Computed values

With DFT (r2SCAN), we obtain for InGaP2 (R3m) (R3m order with 12% unlike pairs) a relative energy vs. the R3m ordering with 25% heteroatomic pairs of -0.647 meV per atom. With DFT-PBEsol, we obtain for Hg<sub>2</sub>Mg<sub>2</sub>Te<sub>5</sub>Zn (R3m) (R3m ordered phase, 12% dissimilar pairs) a relative energy vs. the R3m ordering with 25% heteroatomic pairs of 0.890 meV per atom and a hole effective mass m<sub>h</sub>* harmonically averaged over directions of 0.207 m0.